With MACE-MPA-0 (machine-learned potential), we obtain for the (010) face of TiMoPt2Ni2 in Cm (film thickness 6.8 Å) a surface energy of 2.18 J/m². Experimentally, TiC (Fm-3m) has a mean surface energy of 1.19 J/m² (face). Calculations on the (001) face of rock salt titanium(IV) carbide in Fm-3m (film thickness 17.2 Å) with BLYP yield a surface energy of 1.23 J/m². Calculations on the (10-10) face of Zr2CO in R-3m (film thickness 4.7 Å) with DFT-PBE yield a surface energy of 2.34 J/m². With SevenNet-l3i5 (machine-learned potential), we obtain for the (11-20) face of ordered Ga0.5Al0.5Sb in P3m1 (film thickness 8.8 Å) a surface energy of 0.42 J/m². With DFT-r2SCAN, we obtain for the (100) face of cobalt monophosphide in Pnma (film thickness 7.5 Å) a surface energy of 2.23 J/m². With DFT-PBEsol, we obtain for the (001) surface of GaNbSi2 in P21 (10.0 Å film) a surface energy of 0.98 J/m². With MEAM (force field), we obtain for the (11-20) surface of Co2Pd in P-3m1 (5.3 Å film) a surface energy of 2.07 J/m². Calculations on the (001) face of zinc monosulfide in P4_2/mnm (film thickness 15.2 Å) with PET-OMat-S (machine-learned potential) yield a surface energy of 0.44 J/m². Calculations on the (101) face of vanadium diantimonide in I4/mcm (film thickness 8.4 Å) with DFT-PBEsol yield a surface energy of 0.89 J/m². With PBE+D4, we obtain for the (001) surface of KNaTe in Pnma (18.7 Å film) (remark: doubtful: it includes the strain energy of another functional's geometry) a surface energy of 0.34 J/m². With PET-OMat-S (machine-learned potential), we obtain for the (11-20) face of RhCo2 in P-3m1 (film thickness 3.9 Å) a surface energy of 2.32 J/m². With PW91, we obtain for the (100) face of In2GaP3 in Imm2 (film thickness 6.0 Å) (remark: doubtful: it includes the strain energy of another functional's geometry) a surface energy of 0.69 J/m². In experiments on Ti (phase not stated), the mean surface energy is 1.7 J/m² (high temperature, printed temperature unit doubtful). With MEAM (force field), we obtain for the (001) face of fcc titanium (film thickness 8.2 Å) a surface energy of 2.17 J/m². Calculations on the (0001) face of hcp lutecium (film thickness 10.7 Å) with DFT-PBEsol yield a surface energy of 1.28 J/m². With MACE-MPA-0 (machine-learned potential), we obtain for the (110) surface of half-Heusler TaFeSb in F-43m (18.9 Å film) a surface energy of 1.61 J/m². With DFT-PBE, we obtain for the (11-20) face of theta-tantalum(III) nitride (film thickness 7.3 Å) (remark: doubtful: it includes the strain energy of another functional's geometry) a surface energy of 3.17 J/m². With DFT-PBE, we obtain for the (11-20) face of AlZr in P-6m2 (film thickness 6.1 Å) a surface energy of 1.27 J/m². With SevenNet-l3i5 (machine-learned potential), we obtain for the (11-20) face of copper chromium diselenide in R3m (film thickness 7.4 Å) a surface energy of 0.45 J/m². With DFT-PBE, we obtain for the (11-20) face of B4N2PAs in P3m1 (film thickness 4.4 Å) a surface energy of -0.02 J/m². With DFT-r2SCAN, we obtain for the (010) face of TaWMoP3 in Amm2 (film thickness 6.5 Å) (remark: doubtful: it includes the strain energy of another functional's geometry) a surface energy of 2.49 J/m². With PET-OMat-S (machine-learned potential), we obtain for the (11-20) surface of AuCuSnBi in P3m1 (6.7 Å film) a surface energy of 0.53 J/m². In the lab, InP (F-43m) shows a surface energy of 0.86 J/m² ((110) face, fracture surface energy). Calculations on the (110) surface of rock-salt InP in Fm-3m (5.8 Å film) with PET-OMat-S (machine-learned potential) yield a surface energy of 0.60 J/m². In the lab, Cu (Fm-3m) shows a mean surface energy of 1.6 J/m² (solid just below melting point, approximate). Calculations on the (0001) face of dhcp copper (film thickness 4.2 Å) with PBE+D3 (remark: doubtful: it includes the strain energy of another functional's geometry) yield a surface energy of 2.06 J/m². Calculations on the (001) surface of PtBiTe in P213 (6.8 Å film) with PET-MAD-S 1.6 (machine-learned potential) yield a surface energy of 0.46 J/m².